Simulation summary

With CCSD(T)//PBE0-D3(BJ), we obtain for the gas-phase reaction CrO2(NH2)2 → CrO2(NH2) + NH2 (remark: not checked against measurements; a large T1 diagnostic) a bond dissociation enthalpy at 298 K of 269.3 kJ/mol.

With optB88-vdW//r²SCAN+rVV10, we obtain for the reaction C5H15N2Si* + H* → CH4 + C4H12N2Si* at a full inhibitor layer of tris(dimethylamino)(methyl)silane (bound by SiMe(NMe2)3 + H* → SiC5H15N2* + C2H7N; 1.4 per nm²) on a-SiO2 with an OH site density of 4.1 sites/nm² (lateral cell area: 1.45 nm²) (remark: r2SCAN+rVV10 missed its lab check on layers' densities and losses; one patch of a glass that a learned potential made; the saddle may be that of another motion; the slab has a lower form) an activation barrier of 2.55 eV.